First-principles data

[r2SCAN] In-Ga-Zn oxide (amorphous, 2:3:1 metal atomic ratio), O atom (bonded to 1 In and 2 Ga; 2.65 Å from the defect) at an O vacancy holding two H (charge 0; as two H on metals; the missing O was bonded to 1 In and 2 Ga; nearest metals Ga at 1.8 Å, In at 2.1 Å, Ga at 2.5 Å, Zn at 3.3 Å and Ga at 3.4 Å) (remark: not checked against measurements; a learned potential made the glass; with the core hole its sign may differ): ΔEB(O 1s, initial state) with respect to the pristine-film O average = 0.10 eV, initial-state ΔBE(O 1s) vs. the same atom without the defect = -0.04 eV
[r2SCAN] In-Ga-Zn oxide (amorphous, 1:1:2 metal atomic ratio), O atom (bonded to 1 Ga and 2 Zn; 3.12 Å from the defect) at an O vacancy holding one H (charge +1; as H on metal; the missing O was bonded to 1 In, 1 Ga and 2 Zn; nearest metals Zn at 1.6 Å, In at 2.0 Å, Ga at 2.5 Å, Zn at 3.1 Å and Zn at 3.3 Å) (remark: not checked against measurements; a learned potential made the glass; includes a lasting rearrangement of the glass; without the cell's charged background, about 0.2 eV higher per unit of positive charge; with the core hole its sign may differ): ΔEB(O 1s, initial state) with respect to the pristine-film O average = -0.49 eV, initial-state ΔBE(O 1s) vs. the same atom without the defect = 0.18 eV
[r2SCAN] amorphous In-Ga-Zn oxide (In:Ga:Zn = 1:2:1), O atom (neighbours Ga at 1.86 Å (which has 4 O), Zn at 1.99 Å (4 O), In at 2.24 Å (5 O)), defect-free, quenched sample 3 (remark: not checked against measurements; a learned potential made the glass): ΔEB(O 1s, initial state) with respect to the pristine-film O average = 0.22 eV
[r2SCAN] In-Ga-Zn oxide (amorphous, 4:2:3 metal atomic ratio), O atom (bonded to 1 In and 2 Ga; 3.54 Å from the defect) at an O vacancy holding one H (charge -1; as H on metal; the missing O was bonded to 3 In; nearest metals In at 1.4 Å, In at 2.1 Å, In at 2.3 Å, Zn at 2.9 Å and Zn at 3.3 Å) (remark: not checked against measurements; a learned potential made the glass; it may ionize in a larger cell; metals trap two of the electrons, and in HSE06 such forms are almost never as stable as charge +1; without the cell's charged background, about 0.2 eV higher per unit of positive charge; with the core hole its sign may differ): ΔEB(O 1s, initial state) with respect to the pristine-film O average = -0.36 eV, initial-state ΔBE(O 1s) vs. the same atom without the defect = -0.18 eV
[r2SCAN] In-Ga-Zn oxide (amorphous, 10:1:1 metal atomic ratio), O atom (bonded to 2 In and 2 Zn; 3.34 Å from the defect) at interstitial H (charge -1; as a hydroxyl; nearest metals Zn at 2.5 Å, In at 2.6 Å, In at 2.7 Å, In at 3.4 Å and In at 3.6 Å) (remark: not checked against measurements; a learned potential made the glass; it may ionize in a larger cell; metals trap two of the electrons, and in HSE06 such forms are almost never as stable as charge +1; includes a lasting rearrangement of the glass; without the cell's charged background, about 0.2 eV higher per unit of positive charge; with the core hole its sign may differ): ΔEB(O 1s, initial state) with respect to the pristine-film O average = -0.25 eV, initial-state ΔBE(O 1s) vs. the same atom without the defect = -0.01 eV
[r2SCAN] reduced-density amorphous InGaZnO4 (ρ = 5.24 g cm⁻³), O atom (bonded to 1 In, 1 Ga and 1 Zn; to 1 In, 1 Ga and 2 Zn without the defect; 2.91 Å from the defect) at an O vacancy holding one H (charge +1; as H on metal; the missing O was bonded to 2 Ga and 2 Zn; nearest metals Ga at 1.8 Å, Ga at 1.9 Å, Zn at 2.6 Å, Zn at 3.3 Å and Zn at 3.6 Å) (remark: not checked against measurements; a learned potential made the glass; without the cell's charged background, about 0.2 eV higher per unit of positive charge; with the core hole its sign may differ): ΔEB(O 1s, initial state) with respect to the pristine-film O average = -0.42 eV, initial-state ΔBE(O 1s) vs. the same atom without the defect = -0.33 eV
[r2SCAN] amorphous In-Ga-Zn oxide (In:Ga:Zn = 1:3:6), O atom (bonded to 2 Ga and 2 Zn; 2.76 Å from the defect) at an O vacancy holding two H (charge +2; as one H on metal and a hydroxyl; the missing O was bonded to 1 Ga and 3 Zn; nearest metals Ga at 1.7 Å, Zn at 2.0 Å, Zn at 2.1 Å, Zn at 2.4 Å and Ga at 3.3 Å) (remark: not checked against measurements; a learned potential made the glass; includes a lasting rearrangement of the glass; without the cell's charged background, about 0.2 eV higher per unit of positive charge; with the core hole its sign may differ): ΔEB(O 1s, initial state) with respect to the pristine-film O average = 0.72 eV, initial-state ΔBE(O 1s) vs. the same atom without the defect = 0.00 eV
[r2SCAN] amorphous In-Ga-O with In:Ga = 1:1, O atom (bonded to 2 In and 1 Ga; 3.59 Å from the defect) at an O vacancy (charge +2; the missing O was bonded to 2 In and 1 Ga; nearest metals In at 2.1 Å, In at 2.7 Å, Ga at 3.0 Å, Ga at 3.1 Å and Ga at 3.2 Å) (remark: not checked against measurements; a learned potential made the glass; includes a lasting rearrangement of the glass; without the cell's charged background, about 0.2 eV higher per unit of positive charge; with the core hole its sign may differ): ΔEB(O 1s, initial state) with respect to the pristine-film O average = -0.94 eV, initial-state ΔBE(O 1s) vs. the same atom without the defect = -0.29 eV
[r2SCAN] a-Ga2O3, O atom (bonded to 4 Ga; 2.96 Å from the defect) at an O vacancy holding one H (charge +1; as H on metal; the missing O was bonded to 3 Ga; nearest metals Ga at 1.9 Å, Ga at 2.2 Å, Ga at 2.3 Å, Ga at 3.3 Å and Ga at 3.7 Å) (remark: not checked against measurements; a learned potential made the glass; without the cell's charged background, about 0.2 eV higher per unit of positive charge; with the core hole its sign may differ): ΔEB(O 1s, initial state) with respect to the pristine-film O average = 0.36 eV, initial-state ΔBE(O 1s) vs. the same atom without the defect = 0.06 eV
[r2SCAN] amorphous In-Ga-Zn oxide (In:Ga:Zn = 2:1:3), O atom (bonded to 1 In and 3 Zn; 2.72 Å from the defect) at an O vacancy (charge 0; the missing O was bonded to 2 In and 2 Zn; nearest metals Zn at 1.6 Å, In at 1.7 Å, In at 2.4 Å, Zn at 2.4 Å and Zn at 3.7 Å) (remark: not checked against measurements; a learned potential made the glass; with the core hole its sign may differ): ΔEB(O 1s, initial state) with respect to the pristine-film O average = 0.27 eV, initial-state ΔBE(O 1s) vs. the same atom without the defect = 0.13 eV
[r2SCAN] amorphous In-Ga-Zn oxide (In:Ga:Zn = 3:1:1), O atom (bonded to 2 In, 1 Ga and 1 Zn; 2.92 Å from the defect) at interstitial H (charge -1; as H on metal; nearest metals In at 1.7 Å, In at 2.1 Å, In at 3.1 Å, In at 3.5 Å and Ga at 4.0 Å) (remark: not checked against measurements; a learned potential made the glass; usually not the lowest form at this charge; includes a lasting rearrangement of the glass; without the cell's charged background, about 0.2 eV higher per unit of positive charge; with the core hole its sign may differ): ΔEB(O 1s, initial state) with respect to the pristine-film O average = 0.03 eV, initial-state ΔBE(O 1s) vs. the same atom without the defect = 0.00 eV
[r2SCAN] a-In2O3, O atom (bonded to 3 In; 3.18 Å from the defect) at an O vacancy holding one H (charge -1; as H on metal; the missing O was bonded to 3 In; nearest metals In at 1.4 Å, In at 1.9 Å, In at 2.3 Å, In at 3.1 Å and In at 3.8 Å) (remark: not checked against measurements; a learned potential made the glass; metals trap two of the electrons, and in HSE06 such forms are almost never as stable as charge +1; without the cell's charged background, about 0.2 eV higher per unit of positive charge; with the core hole its sign may differ): ΔEB(O 1s, initial state) with respect to the pristine-film O average = -0.06 eV, initial-state ΔBE(O 1s) vs. the same atom without the defect = -0.06 eV